DFT results

When NH3* dissociation to NH2* and H* on the Ru(0001) surface with 1.3 preadsorbed EtCp ligands per nm² (surface cell area 1.59 nm²) is calculated with r²SCAN+rVV10//rev-vdW-DF2 (remark: the same calculation in rev-vdW-DF2 missed its lab check on clean surfaces' barriers), the barrier height from the adsorbed reactant to the transition state is 1.31 eV and the activation energy of the reverse reaction from the separately adsorbed products is 1.57 eV.
When the surface reaction cyclo[C(CH3)CH2CH2CHCHCH](ads) → cyclo[C(CH3)CH2CHCHCHCH](ads) + H(ads) on Mo(110) is calculated with r²SCAN+rVV10//rev-vdW-DF2 (remark: the same calculation in rev-vdW-DF2 missed its lab check), the barrier height from the adsorbed reactant to the transition state is 0.29 eV and the transition-state energy referenced to the vapor-phase reactant is -2.65 eV.
We ran r²SCAN+rVV10//rev-vdW-DF2 on breakdown of SiF(CH3)3 already adsorbed on iridium (111) into SiF(CH3)2* and CH3* (remark: the same calculation in rev-vdW-DF2 missed its lab check) and found that its barrier height from the adsorbed reactant to the transition state is 1.04 eV and its transition-state energy referenced to the vapor-phase reactant is 0.50 eV.
We ran rev-vdW-DF2 on the surface reaction NH3* → NH2* + H* over Rh(111) in the presence of 1.3 adsorbed acac groups per nm² (1.57 nm² cell, acac: acetylacetonate) (remark: this method missed its lab check on clean surfaces' barriers) and found that its barrier height from the adsorbed reactant to the transition state is 1.42 eV and its activation energy of the reverse reaction from the separately adsorbed products is 1.15 eV.